First-principles data

According to DFT (r2SCAN), Co5 Ga4 Mn1(101) (P4/mmm, no. 123) (film 11.1 angstroms in thickness) (remark: doubtful) has a surface energy γ of 2.20 J m⁻².
At the PET-OMAD-S (machine-learned potential) level, Ba1 In1 Rh2(10-10) (R-3m, no. 166) (film 5.3 angstroms in thickness) shows a surface energy γ of 0.77 J m⁻².
At the DFT-PBEsol level, the (001) surface of WCr (P4/nmm) (6.0 Å film) shows a surface energy γ of 4.05 J m⁻².
According to hybrid DFT (HSE06), the (100) surface of Au5Cu (Cmmm) (9.8 Å film) (remark: doubtful: it includes the strain energy of another functional's geometry) has a surface energy γ of 1.06 J m⁻².
At the PET-OMat-S (machine-learned potential) level, Cd1 Hg4 Se4 Te1(100) (I-4m2, no. 119) (film 4.4 angstroms in thickness) shows a surface energy γ of 0.11 J m⁻².
At the HSE12 level, Ag1 Co1(11-20) (P3m1, no. 156) (film 4.0 angstroms in thickness) (remark: doubtful: it includes the strain energy of another functional's geometry) shows a surface energy γ of 1.18 J m⁻².
At the PET-OMat-S (machine-learned potential) level, Hf5 Rh4 Ti1(110) (P4/mmm, no. 123) (film 9.2 angstroms in thickness) shows a surface energy γ of 1.38 J m⁻².
According to r²SCAN+SOC, Au1 Cu8(100) (I4/mmm, no. 139) (film 11.6 angstroms in thickness) (remark: doubtful: it includes the strain energy of another functional's geometry) has a surface energy γ of 1.70 J m⁻².